DFT results

revPBE predicts that Sr2HfFeO6 (Fm-3m) (spins ferromagnetic) has a calculated energy band gap of 0.00 eV.